Computed values

crystal	system	functional	distance between the W-W neighbours that the load stretches most (at 0% strain) [Å]	maximum void radius under 0% tensile strain, atomic radii not subtracted [Å]
Σ9 (114)[1-10] symmetric tilt grain boundary in bcc W	pulled along its normal at 0 K with the lateral lattice held, 34-site bicrystal 4.5 Å across at its narrowest with boundaries 13 Å apart, 520 eV cutoff, strain counted from the clean bicrystal's length	r2SCAN meta-GGA	3.18	2.2